Computed values

When P trapped at a vacancy of Al in NbAl3 (I4/mmm) (the lowest of the inequivalent Al sites) is calculated with r2SCAN+rVV10 on rescaled r2SCAN geometries (remark: not checked against measurements; includes the vacancy's move to another kind of site), the log10 of the vacancies per host atom needed to trap half of the P (100 °C) is -81.1, the log10 of the vacancies per host atom needed to trap half of the P (400 °C) is -45.2 and the log10 of the vacancies per host atom needed to trap half of the P (800 °C) is -28.6.